DFT results

At the mBEEF level, TiWS2Se2 in P3m1, trigonal (remark: doubtful: it includes the strain energy of another functional's geometry) shows a heat of formation of -0.85 eV per atom.
According to HSE06, Zr3AlN in Cmcm (+3% uniaxial strain along [010]) has a N(E) within ~0.2 eV of EF of 0.402 states/eV per atom.
At the HSE06 level, NaLiMgZrSe4 in P2/m shows a shortest center-to-vertex distance in the Zr coordination polyhedron of 2.677 Å and a distance from zirconium to the furthest atom in its first coordination sphere of 2.725 Å.
At the HSE06 level, CrMn2Te6 in C2/m, monoclinic (at the lattice parameters of V2CrTe6) shows a highest spin magnetic moment among all atomic sites of 3.893 μB.